Simulation summary

When WF6 adsorbed on OH-terminated disordered RuO2 layer on Ru(0001) at 3.8 OH/nm², modelling native ruthenium oxide (10 Pa gas pressure, 1.57 nm² cell) is calculated with transition-state theory on optB88-vdW//r2SCAN+rVV10 (remark: not checked against measurements; includes a rearrangement of the surface; its electronic state is in doubt; one patch of a glass that a learned potential made), the log10 θeq of the intact molecule at 250 °C, neglecting reactions is -4.7.
We ran transition-state theory on rev-vdW-DF2//r2SCAN+rVV10 on HfI4 adsorbed on a full inhibitor layer of trimethoxy(propyl)silane (bound by Si(nPr)(OMe)3 + H* → SiC5H13O2* + CH4O; 2.8 per nm²), less one molecule per cell, on a-SiO2 with a surface OH coverage of 4.1 per nm² (10 Pa gas pressure, 1.45 nm² cell) (remark: not checked against measurements; one patch of a glass that a learned potential made; the slab has a lower form; with estimated vibrations) and found that its log10 θeq of the intact molecule at 250 °C, neglecting reactions is -3.1.
We ran transition-state theory on r2SCAN+rVV10 on tetraisopropoxohafnium adsorbed on a full inhibitor layer of acetic acid (bound by AcOH + NH2* → C2H3O2* + NH3; 4.3 per nm²) on non-crystalline Si3N4 with 4.3 surface NH2 and 4.3 surface NH per square nanometer (10 Pa gas pressure, 1.16 nm² cell) (remark: not checked against measurements; crowded by its periodic images; one patch of a glass that a learned potential made; the slab has a lower form; with estimated vibrations) and found that its log10 θeq of the intact molecule at 250 °C, neglecting reactions is -9.0.
When tris(dimethylamino)silane adsorbed on a full inhibitor layer of aniline (bound by aniline → C6H6N* + ½ H2; 1.9 per nm²), less one molecule per cell, on bare Ru(0001) (1.57 nm² cell, gas at 10 Pa) is calculated with transition-state theory on r2SCAN+rVV10 (remark: not checked against measurements; with estimated vibrations), the log10 θeq of the intact molecule at 250 °C, neglecting reactions is -3.6.
We ran transition-state theory on rev-vdW-DF2//r2SCAN+rVV10 on dicarbonyl(methylcyclopentadienyl)(nitrosyl)molybdenum adsorbed on a full inhibitor layer of acetic acid (bound by AcOH + OH* → C2H3O2* + H2O; 5.4 per nm²), less one molecule per cell, on a-Al2O3 with a surface OH coverage of 7.2 per nm² (10 Pa gas pressure, 1.11 nm² cell) (remark: not checked against measurements; one patch of a glass that a learned potential made; the reference layer relaxed to a lower form; the slab has a lower form; with estimated vibrations) and found that its log10 θeq of the intact molecule at 250 °C, neglecting reactions is -7.4.
We ran transition-state theory on optB88-vdW//r2SCAN+rVV10 on trichloro(cyclopentadienyl)hafnium adsorbed on a full inhibitor layer of aniline (bound by aniline → C6H6N* + ½ H2; 5.4 per nm²), less one molecule per cell, on clean Cu(111) (10 Pa gas pressure, 1.48 nm² cell) (remark: not checked against measurements; with estimated vibrations) and found that its log10 θeq of the intact molecule at 250 °C, neglecting reactions is -7.8.
When H2 adsorbed on a full inhibitor layer of methoxytrimethylsilane (bound by SiMe3(OMe) → SiC4H11O* + ½ H2; 2.6 per nm²) on clean Mo(110) (10 Pa gas pressure, 1.54 nm² cell) is calculated with transition-state theory on r2SCAN+rVV10 (remark: this method missed its lab check on layers' densities and losses; the adsorbed molecule has a nearly broken bond), the log10 θeq of the intact molecule at 250 °C, neglecting reactions is -5.0.
We ran transition-state theory on r2SCAN+rVV10 on Mo(C6H6)2 adsorbed on a full inhibitor layer of (dimethylamino)trimethylsilane (bound by SiMe3(NMe2) → SiC5H14N* + ½ H2; 2.0 per nm²) on clean W(110) (10 Pa gas pressure, 1.48 nm² cell) (remark: not checked against measurements; a structure isn't fully relaxed; it binds more strongly between the inhibitors; rates may be too high at low temperature; the adsorbed precursor has a lower state, perhaps behind a barrier; with estimated vibrations) and found that its log10 θeq of the intact molecule at 250 °C, neglecting reactions is -8.2.
When SiH4 adsorbed on bare Si0.5Ge0.5(100), with buckled dimers (p(2×2)) (1.22 nm² cell, gas at 10 Pa) is calculated with transition-state theory on rev-vdW-DF2//r2SCAN+rVV10 (remark: not checked against measurements; one random arrangement of the alloy), the log10 θeq of the intact molecule at 250 °C, neglecting reactions is -7.8.
We ran transition-state theory on optB88-vdW//r2SCAN+rVV10 on bis(ethylbenzene)molybdenum adsorbed on bare Pt(111) (1.07 nm² cell, gas at 10 Pa) (remark: not checked against measurements; a structure isn't fully relaxed; crowded by its periodic images; its electronic state is in doubt; the adsorbed molecule has a nearly broken bond) and found that its log10 θeq of the intact molecule at 250 °C, neglecting reactions is 0.0.
When C6H6 adsorbed on a-HfO2 with a surface OH coverage of 6.7 per nm² (10 Pa gas pressure, 1.19 nm² cell) is calculated with transition-state theory on HSE06-D3(BJ)//r2SCAN+rVV10 (remark: not checked against measurements; one patch of a glass that a learned potential made), the log10 θeq of the intact molecule at 250 °C, neglecting reactions is -3.2.
When HfCl4 adsorbed on a full inhibitor layer of butanethiol (bound by BuSH → C4H9S* + H*; 5.1 per nm²) on bare TiSi2(001) in the C54 phase (10 Pa gas pressure, 1.57 nm² cell) is calculated with transition-state theory on optB88-vdW//r2SCAN+rVV10 (remark: not checked against measurements; the slab has a lower form; with estimated vibrations), the log10 θeq of the intact molecule at 250 °C, neglecting reactions is -8.1.
We ran transition-state theory on optB88-vdW//r2SCAN+rVV10 on HfCl4 adsorbed on bare TiC(100) (1.21 nm² cell, gas at 10 Pa) (remark: not checked against measurements) and found that its log10 θeq of the intact molecule at 250 °C, neglecting reactions is 0.0.
We ran transition-state theory on rev-vdW-DF2//r2SCAN+rVV10 on MoOCl4 adsorbed on a full inhibitor layer of butanethiol (bound by BuSH → C4H9S* + ½ H2; 5.6 per nm²), less one molecule per cell, on bare TiN(100) (1.78 nm² cell, gas at 10 Pa) (remark: not checked against measurements; it binds more strongly between the inhibitors; rates may be too high at low temperature; the adsorbed precursor is ionized, so this holds only at about one per cell; the reference layer relaxed to a lower form; with estimated vibrations) and found that its log10 θeq of the intact molecule at 400 °C, neglecting reactions is -5.4.
We ran transition-state theory on HSE06-D3(BJ)//r2SCAN+rVV10 on tricarbonyl(trimethylenemethane)ruthenium adsorbed on a full inhibitor layer of acetic acid (bound by AcOH + OH* → C2H3O2* + H2O; 3.4 per nm²), less one molecule per cell, on amorphous WO3 with 4.1 OH per nm² (a model of tungsten's native oxide) (1.46 nm² cell, gas at 10 Pa) (remark: not checked against measurements; one patch of a glass that a learned potential made; with estimated vibrations) and found that its log10 θeq of the intact molecule at 250 °C, neglecting reactions is -5.8.